PtTe5 in P2/m
functional: PBEsol
DOS near E_F (about ±0.2 eV): 0.319 states/eV per atom
modulus of rigidity (Hill average): 24.32 GPa
isotropic Young's modulus in the Voigt–Reuss–Hill (VRH) scheme: 61.74 GPa
Hill-averaged Poisson ratio: 0.270
longitudinal wave velocity of the polycrystalline aggregate: 3.072 km s⁻¹
S-wave velocity of the polycrystalline material: 1.725 km s⁻¹

MoNiGe in Imma
functional: LDA
DOS near E_F (about ±0.2 eV): 0.657 states/eV per atom

Zr2NbRh in P4/mmm, on the lattice of Zr2NbAu
functional: HSE06
DOS near E_F (about ±0.2 eV): 0.892 states/eV per atom
mean magnitude of the group velocity on the Fermi surface: 3.963 10⁵ m/s

V2Pt3Ir3 in P-6m2
functional: AM05
DOS near E_F (about ±0.2 eV): 0.806 states/eV per atom